Crystal, Space group, Case, Functional, Remark, Result
(100)-oriented Y3GeTe2 surface, Immm, t_film = 8.4 Å, HISS, -, density of states within about 0.2 eV of the Fermi level 0.455 states/eV per atom
MgAg2SiS4, I-42m, -, DFT (PBEsol), -, bulk modulus 68 GPa
(11-20)-oriented TlCrOsO6 surface, P312, t_film = 10.2 Å, HSE06 hybrid DFT, -, electron affinity 6.14 eV
B7N4P3, Cm, -, PBEsol+D3, doubtful, hole mass (harmonic mean over directions) 0.514 m_e
Zr2Co2Sn, Cmmm, "(110) surface, 11.2 Å film", r2SCAN meta-GGA, -, density of states within about 0.2 eV of the Fermi level 0.920 states/eV per atom
Cs5Nb2S4Br9, Immm, "Vac_Nb^{0}, vs. pure elements, 40 atoms/cell", r2SCAN meta-GGA, -, formation energy 6.04 eV
Ba3Mn2CoO9, R3m, "Co_Mn^{0} (site 2 of 2), supercell size: 30 atoms", r2SCAN meta-GGA, -, net spin moment of the cell 3.998 μB; largest spin moment on one atom 2.557 μB
iron(II) selenate, Pmn21, -, HSE12, not the ground state, largest spin moment on one atom 3.630 μB
TaNb5P6, C2, "H_i^{0}, supercell size: 36 atoms", DFT (PBEsol), -, theoretical gap between filled and empty levels 0.000 eV
SrPtZn, P-6m2, -, HSE06 hybrid DFT, -, theoretical band gap 0.00 eV
CsYZnTe3, Cmcm, "Ni_Zn, site fraction 1/6", mBEEF, -, net spin moment of the cell 2 μB; largest spin moment on one atom 1.163 μB
Ta5AlSi2, I4/mcm, "Ta_Al^{0}, supercell size: 32 atoms", DFT (PBEsol), -, density of states within about 0.4 eV of the Fermi level 0.392 states/eV per atom
(001)-oriented Ir2Ni surface, Pnma, t_film = 11.8 Å, HISS, -, theoretical band gap 0.00 eV
(010)-oriented MgPdGa surface, Pnma, t_film = 6.3 Å, GAM, doubtful: it includes the strain energy of another functional's geometry, surface energy 1.01 J/m2
(100)-oriented MnZn2N3 surface, Cmc21, t_film = 9.4 Å, r2SCAN meta-GGA, not the ground state, electron affinity 4.28 eV
IrWO5, Amm2, "Cl_O (next to 2 Ir and 1 W), site fraction 1/20", r2SCAN meta-GGA, -, substitution energy 2.15 eV
Nb2Co3Cu, Ama2, -, r2SCAN meta-GGA, -, density of states within about 0.4 eV of the Fermi level 0.868 states/eV per atom; spin polarisation near the Fermi level -3.49 %; largest spin moment on one atom 1.803 μB
MgAuSb, F-43m, -, r2SCAN meta-GGA, -, volume 22.7 Å³/atom
Ba2Pd4AuGe3, P-4m2, "Cu substituting for Au, 1 in 4", PET-MAD-S 1.6 (machine-learned potential), -, substitution energy 0.25 eV
ZrSc2RhCu2Al3, Amm2, -, r2SCAN meta-GGA, -, formation energy -0.63 eV/atom
cubic perovskite cesium calcium hydride, -, -, DFT (PBEsol), -, volume 18.7 Å³/atom
(100)-oriented Y2Mo2Ge2C surface, C2/m, t_film = 9.2 Å, DFT (PBEsol), -, theoretical band gap 0.00 eV
(11-20)-oriented Hf2ZrTiN4 surface, P3m1, t_film = 4.6 Å, PET-OMAD-S (machine-learned potential), -, surface energy 2.55 J/m2
Ca2Pd6Sn, P-3, -, TM, -, density of states within about 0.4 eV of the Fermi level 0.427 states/eV per atom
Al4Te4BrClI2, P1, -, r2SCAN+rVV10, doubtful: it includes the strain energy of another functional's geometry, energy of mixing from Al2Te2ClI and Al2Te2BrI in the Cm structure 0.364 meV/atom
(11-20)-oriented GaAl3N2P2 surface, P3m1, t_film = 8.7 Å, r2SCAN+rVV10, -, theoretical band gap 1.34 eV
Sr2PdCuAs4, -, "(110)-oriented film, ~8 Å thick, indexed on the ordered crystal's axes", r2SCAN meta-GGA, -, density of states within about 0.2 eV of the Fermi level 0.430 states/eV per atom
Hf5S8Se2, P3m1, "Se_S^{0} (site 8 of 8), vs. pure elements, 45 atoms/cell", MACE-MPA-0+D3(BJ) (machine-learned potential), -, formation energy 0.40 eV
Ta3WMo8, P1, -, r2SCAN meta-GGA, -, lattice constant a 5.295 Å; lattice constant b 6.379 Å; lattice constant c 6.926 Å
Hf6MoAl, I4/mmm, -, MACE-MPA-0 (machine-learned potential), -, lowest optical phonon at the zone centre (negative if imaginary) 66.64 cm⁻¹
(001)-oriented Pd2Ni surface, Immm, t_film = 12.2 Å, r2SCAN+rVV10, -, net magnetic moment 0.57 μB/atom
Al4Hf2ZrC6, R3m, "Zr_Hf^{0} (site 1 of 2), vs. pure elements, 52 atoms/cell", PET-OMAD-S (machine-learned potential), -, formation energy 0.14 eV